Simulation summary

According to RPBE//rev-vdW-DF2, the reaction Rh(acac)(cod)* → Rh(acac)* + cod* on Rh(211) precovered with 11.2 B per nm² (1.78 nm² cell, acac: acetylacetonate, cod: 1,5-cyclooctadiene) (remark: the barrier may be far too high, as the path may not begin at the reactant's lowest pose; the clean surface was searched harder than the layer; DFT didn't follow the whole path; it binds differently on the clean surface) has an energy of the transition state less that on the clean surface, both relative to the gas of 1.03 eV.
According to RPBE//rev-vdW-DF2, the surface reaction Si3H8(ad) → SiH3SiH2(ad) + SiH3(ad) on Si-terminated TaSi2(10-12) after deposition of 11.8 Si atoms/nm² (A = 1.53 nm²) (remark: it binds differently on the clean surface; the clean surface's value is doubtful) has an energy of the transition state less that on the clean surface, both relative to the gas of 1.53 eV.
According to optB88-vdW//rev-vdW-DF2, the surface reaction SiH2Cl2* → SiHCl2* + H* on nickel-terminated δ-Ni2Si(100) (axes b < a < c) precovered with 13.4 silicon atoms/nm² (A = 1.05 nm²) (remark: the same calculation in rev-vdW-DF2 missed its lab check on clean surfaces' barriers; the surface itself rearranges; it binds differently on the clean surface) has an energy of the transition state less that on the clean surface, both relative to the gas of 1.82 eV.
According to rev-vdW-DF2, the reaction Ru(CH3)Cp(CO)2* → Ru(CH3)Cp(CO)* + CO* on Ru(0001) precovered with 1.9 (Cp) per nm² (A = 1.59 nm²) (remark: this method missed its lab check on clean surfaces' barriers; the clean surface's value is doubtful) has an energy of the transition state less that on the clean surface, both relative to the gas of 0.08 eV.
At the rev-vdW-DF2 level, the surface step Pt(CO)* → Pt* + CO* on the Si-terminated (011) facet of PtSi (axis convention b < a < c) at 15.8 Si/nm² precoverage (A = 1.58 nm²) (remark: this method missed its lab check on clean surfaces' barriers; the search may have missed a lower arrangement of the layer) shows an energy of the transition state less that on the clean surface, both relative to the gas of -0.95 eV.
According to optB88-vdW//rev-vdW-DF2, the CH3CH(CH3)OH* → CH3CH(CH3)O* + H* step on an Ir(111) slab with 2.5 Me-amd per nm² already adsorbed (1.61 nm² cell, Me-amd: N,N'-dimethylacetamidinate) (remark: the same calculation in rev-vdW-DF2 missed its lab check on clean surfaces' barriers; it binds differently on the clean surface; the clean surface's cell may differ in width) has an energy of the transition state less that on the clean surface, both relative to the gas of -0.03 eV.
According to rev-vdW-DF2, the reaction Ti(CH3)2Cp2* → Ti(CH3)2(Cp)* + (Cp)* on Si-terminated C54-TiSi2(111) precovered with 5.5 I per nm² (A = 1.82 nm²) (remark: this method missed its lab check on clean surfaces' barriers; DFT didn't follow the whole path; it binds differently on the clean surface) has an energy of the transition state less that on the clean surface, both relative to the gas of 0.43 eV.
According to rev-vdW-DF2, the reaction Co(Me-amd)2* → Co(CH3NC(CH3)NCH2)(Me-amd)* + H* on Co/Si-terminated CoSi(100) precovered with 3.8 I per nm² (1.56 nm² cell, Me-amd: N,N'-dimethylacetamidinate) (remark: this method missed its lab check on clean surfaces' barriers; the barrier may be far too high, as the path may not begin at the reactant's lowest pose; the search may have missed a lower arrangement of the layer; the clean surface was searched harder than the layer; it binds differently on the clean surface) has an energy of the transition state less that on the clean surface, both relative to the gas of 1.39 eV.